First-principles data

Calculations on CsTaOF4 (#12) with r2SCAN meta-GGA yield a magnetic moment of 0.0 μB per atom.

Calculations on KSrNi2P2 (P-3m1) with r2SCAN meta-GGA (remark: the magnetic order is undecided) yield a magnetic moment of 0.2 μB per atom.

With r2SCAN meta-GGA, we obtain for Th3P4-type La3Se4 a magnetic moment of 0.0 μB per atom.

With optB86b-vdW, we obtain for YInS2 (#164) a magnetic moment of 0.0 μB per atom.

Calculations on Be2GeSe4 (#82) with r2SCAN meta-GGA yield a magnetic moment of 0.0 μB per atom.

With r2SCAN meta-GGA, we obtain for CuGaAl (#216) a magnetic moment of 0.0 μB per atom.

With GGA-PBEsol, we obtain for SrRhPb3 (#129) a magnetic moment of 0.0 μB per atom.

With GGA-PBEsol, we obtain for Cs2NaSbSe4 (I-42m) a magnetic moment of 0.0 μB per atom.